Computed values

Compound & Functional & Shortest N-Ti distance (adsorbate N, surface Ti) [angstrom] & d_min(Si_ads-Si_surf) [angstrom] & Shortest Si-Ti distance (adsorbate Si, surface Ti) [angstrom] & Shortest H-Ti distance (adsorbate H, surface Ti) [angstrom] & Adsorbate C–N bond length [angstrom] & Adsorbate N–Si bond length [angstrom] \\
\hline
SiH2N(CH3)2 on the Si/Ti-terminated C54 TiSi2(131) surface (a < b < c setting) & rev-vdW-DF2 & 2.22 & 2.51 & 2.73 & 1.92 & 1.48 & 1.88 \\